We ran HSE06 (partly with r2SCAN force constants) + T-matrix and Boltzmann transport on the Ta$_\text{In}$ defect in cubic In$_{2}$O$_{3}$ (C2-symmetric In site, charge +2, no free-carrier scattering, 1e20 defects/cm³) (remark: the same calculation in r2SCAN missed its lab check on dopants that give free carriers; the defect's scattering is probably a little low) and found that its lattice thermal conductivity at 200 K is 18.6 W/(m K), its lattice thermal conductivity at 400 K is 8.58 W/(m K) and its lattice thermal conductivity at 600 K is 5.89 W/(m K).
We ran RPBE-D3//r2SCAN+rVV10 on a trimethylgallium molecule adsorbed on the bare (110) surface of GaAs (coverage 0.74 per nm², reacted: split into GaC2H6 (on As) and CH3 (on Ga), 1 Ga-C bond opened) (remark: the same calculation in r2SCAN+rVV10 missed its lab check; other products may be lower) and found that its reactive adsorption energy from the gas (negative if exothermic) is -1.17 eV.
We ran scalar-relativistic r2SCAN on the isolated neutral Si–Cd diatomic system (lowest electronic state found) and found that its highest occupied orbital energy (0.2 Å apart) is -6.36 eV, its highest occupied orbital energy (0.25 Å apart) is -6.98 eV, its highest occupied orbital energy (0.3 Å apart) is -7.27 eV, its highest occupied orbital energy (0.35 Å apart) is -7.65 eV, its highest occupied orbital energy (0.4 Å apart) is -7.22 eV and its highest occupied orbital energy (0.45 Å apart) is -6.67 eV.
We ran r2SCAN+rVV10 on the etch step (*N)3Si(NH2) + HF(g) → (*N)3SiF + NH3(g) (HF replacing NH2, with a neighbouring group of the surface as the proton's relay) on (10$\bar{1}$0) surface of β-Si$_{3}$N$_{4}$ terminated by NH$_{2}$ (4.5 nm⁻²) and NH (4.5 nm⁻²) (1.32 nm² cell) and found that its calculated gap of the thin slab with its surface states (before the step) is 4.13 eV and its calculated gap of the thin slab with its surface states (after the step, with any gaseous product gone) is 4.29 eV.
When the V$_\text{Si}$ defect in LaSi$_{2}$ (I4$_{1}$/amd) is calculated with r2SCAN + dilute-defect thermodynamics (remark: not checked against measurements), the effective formation energy at low temperature (stoichiometric crystal) is 0.78 eV.
We ran rev-vdW-DF2 on Cl at the CSL interface of Cu(111) with two graphene layers (one solute atom per 0.66 nm², matched at 12:13 surface cells, rotated by 16.1°, graphene strained by -1.5% and -1.5%) (remark: not checked against measurements; an idealized interface, with no sites tried inside the graphene) and found that its segregation energy from a substitutional site in bulk Cu (negative if bound) (most stable site) is -2.07 eV.
When the gas-phase dissociative electron attachment e⁻ + SnCl3(OtBu) → SnCl3 + OtBu⁻ is calculated with B2GP-PLYP-D3(BJ)//ωB97X-D3(BJ) (remark: not checked against measurements), the thermochemical threshold energy at 0 K is 1.45 eV.
We ran r2SCAN ΔSCF on r2SCAN+rVV10 geometries on a Cl atom (bonded to Si and Co of the surface; one of 2 alike) of reacted Cl2 (split into 2 × Cl (on Co and Si)) on pristine CoSi$_{2}$(111) terminated by a complete Si–Co–Si triple layer (coverage 0.91 per nm²) (remark: its lab check passed, but had no case like this; other products may be lower) and found that its core-level Cl 2p3/2 binding energy (from the Fermi level, calibrated to one measured line) is 198.73 eV.
When gaseous HfCl3(OMe2) (name: trichloro(dimethyl ether)hafnium) is calculated with ωB97M-V//ωB97X-D3(BJ) (remark: not checked against measurements), the adiabatic electron affinity is 0.79 eV.
We ran HISS on the Pd$_\text{Si}$ defect in α-quartz SiO$_{2}$ (net spin 0 μB at charge -2 and 1 μB at charge -3) (remark: an unsure charge correction; a lower state was found; this method missed its lab check) and found that its transition level above valence band (-2/-3) is 8.57 eV and its transition level below conduction band (-2/-3) is 0.41 eV.
When the second intermediate in the aqueous cleavage of the Si-O bond of Si(OSiH3)(OH)F-OSiH3 (a cluster model of SiO2) by acid hydrolysis with H3O⁺ (3 further explicit waters, etchant at 1 mol/L, associative path; at this point: adduct) is calculated with B3LYP-D4/C-PCM, the Si-O distance (bond to the leaving group) is 1.951 Å.
We ran ωB97X-D3(BJ) on the gas-phase abstraction Ir(acac)(cod) + H → Ir(cyclo[CH2CH2CHCHCH2CHCHCH])(acac) + H2 (acac: acetylacetonate, cod: 1,5-cyclooctadiene) and found that its Hirshfeld charge on the Ir in the first product is 0.20 e, its H-H distance (new bond in the second product) is 0.76 Å and its H-H Mayer bond order (new bond in the second product) is 1.00.
We ran GGA-PBEsol on randomly located oxygen interstitial defects (O_i) in TiSi$_{2}$ (Cmcm) (3.0 per 100 lattice sites) and found that its root-mean-square displacement of the atoms from their lattice sites is 0.11 Å, its largest principal strain against the perfect crystal at equal volume (in any cell, uncertain by up to 2 points) is 0.9 %, its mean number of Si neighbors of an interstitial is 1.8 and its mean number of Ti neighbors of an interstitial is 3.
When the formation of the RuH(PF$_{3}$)⁺/PF$_{3}$⁻ ion pair in electron collisions with free RuH(PF$_{3}$)$_{2}$ molecules is calculated with ωB97M-V//ωB97X-D3(BJ) (remark: not checked against measurements), the thermochemical threshold energy at 0 K is 9.61 eV.
When wurtzite Al$_{0.75}$Sc$_{0.25}$N doped with 4.17% La on the cation sites (stress-free, one quasi-random Al34Sc12La2N48 cell, single domain) is calculated with GGA-PBEsol (remark: not checked against measurements), the piezoelectric constant e33 is 2.19 C/m², the piezoelectric constant e31 is -0.71 C/m², the piezoelectric constant e15 is -0.38 C/m² and the piezoelectric constant e31,f of a clamped film is -1.89 C/m².
When CH$_{3}$CH$_{2}$CH$_{2}$ on Co(0001) is calculated with RPBE//rev-vdW-DF2 (remark: the same calculation in rev-vdW-DF2 missed its lab check), the formation energy (against CH4(g) and H2(g)) is 2.80 eV.